Simulation summary

Task: estimate the rev-vdW-DF2 result for MoVS4 (P-6m2) (+2% uniaxial strain along [1-100]).
Answer: near-Fermi-level density of states (DOS, window half-width ≈ 0.2 eV) 0.333 states/eV per atom, spin polarization ratio near the Fermi energy -37.71 %, highest spin magnetic moment among all atomic sites 0.679 μB, strain energy E<sub>s</sub> 3.723 meV per atom and axial stress under uniaxial loading (tensile positive) 3.550 GPa

Task: estimate the LDA result for Cu4S3Se (P3m1).
Answer: near-Fermi-level density of states (DOS, window half-width ≈ 0.2 eV) 0.731 states/eV per atom

Task: estimate the GGA-PBEsol result for Co<sub>2</sub>GaAl (P4/mmm).
Answer: near-Fermi-level density of states (DOS, window half-width ≈ 0.2 eV) 0.506 states/eV per atom and mean Fermi speed 2.618 10⁵ m/s

Q: What does LDA give for Na<sub>6</sub>ZnSn<sub>2</sub> (C2/m) (under biaxial strain of -2.4% in the (010) plane)?
A: The near-Fermi-level density of states (DOS, window half-width ≈ 0.2 eV) is 0.087 states/eV per atom, the strain energy E<sub>s</sub> is 4.460 meV per atom and the average in-plane normal stress (+ tensile, − compressive) is -1.270 GPa.